Simulation summary

Compound	System	Functional	Remark	Result
reaction Mo(CH2CHCH2)Cp(CO)2* → Mo(CH2CHCH2)(CO)2* + (Cp)* on Mo(110) precovered with 11.4 O per nm²	A = 1.75 nm²	r2SCAN+rVV10//rev-vdW-DF2	the same calculation in rev-vdW-DF2 missed its lab check on clean surfaces' barriers; the layer has a lower arrangement that the search missed; the layer rearranges into a higher form than its reference, and a lower one may exist; a lower path may have been missed; only an estimate, as no saddle converged; DFT didn't follow the whole path	apparent activation energy relative to the gas-phase reactant 1.32 eV
a-HfO2 (6.7 OH/nm²)	band of the O-H stretch of hydrogen-bonded OH bonded to two Hf (the higher in wavenumber of 2 such; one mode per cell) at the reacting site after the step O-H* + MoO2Cl2 → O-MoO2Cl* + HCl, simulation cell of 1.2 nm²	PBEsol	not checked against measurements; one small patch, and a learned potential made the glass; the product may have lower forms; rough, from few k-points	IR intensity per cell summed over both in-plane directions 1200 km/mol